monoclinic ordered Hf<sub>0.5</sub>Zr<sub>0.5</sub>GeO<sub>4</sub> (Cm, monoclinic), at 10 GPa | r2SCAN meta-GGA | longest center-to-vertex distance in the O coordination polyhedron 2.154 Å | volume change -4.631 %
tetragonal Rh<sub>2</sub>CdAu<sub>3</sub>Zn<sub>6</sub> (I4mm, tetragonal) | r2SCAN meta-GGA | density of states within about 0.4 eV of the Fermi energy 0.254 states/eV per atom | ω<sub>max</sub>(Γ) of the simulation cell 236.8 cm^-1 | enthalpy of mixing ΔH<sub>mix</sub> from the P4/mmm end members RhAu<sub>2</sub>Zn<sub>3</sub> and RhCd<sub>2</sub>Zn<sub>3</sub> -12.16 meV per atom
pyrite-type SiN<sub>2</sub>, +2% uniaxial strain along [111] | N12 | volume per atom 7.2 Å^3/atom
trigonal YAlN<sub>2</sub> (P3m1, trigonal), +3% uniaxial strain along [1-100] | PET-OMat-S (machine-learned potential) | volume per atom 14.6 Å^3/atom
tetragonal Au<sub>5</sub>Pt<sub>3</sub> (P4/mmm, tetragonal) | vdW-DF3-opt2 | E<sub>form</sub> 0.04 eV per atom
hexagonal SrCuSi (P6<sub>3</sub>/mmc, hexagonal) | r2SCAN-L | volume per atom 22.6 Å^3/atom
hexagonal RbAlPH (P6<sub>3</sub>mc, hexagonal), -1.5% biaxial strain in the (0001) plane | DFT (PBEsol) (remark: without LO-TO splitting) | maximum zone-center phonon frequency (no LO-TO splitting) 1662 cm^-1
MgNbVO2F8 (Cm), +3.6% uniaxial strain along [100] | BEEF-vdW | total energy per atom referenced to zero strain 2.418 meV per atom | uniaxial stress σ (positive in tension) 1.588 GPa